DFT results

| formula | space group | system | functional | remark | result |
|---|---|---|---|---|---|
| Te | - | (100) film, about 11 Å thick, with Se for the outermost Te | r2SCAN+D3(BJ)+SOC | doubtful | density of states within about 0.2 eV of the Fermi energy 0.445 states/eV per atom |
| CuCo$_{9}$ | Amm2 | - | LDA | - | density of states within about 0.2 eV of the Fermi energy 0.823 states/eV per atom; spin polarisation of the electronic states near the Fermi level -59.35 %; largest on-site spin moment 1.587 Bohr magnetons |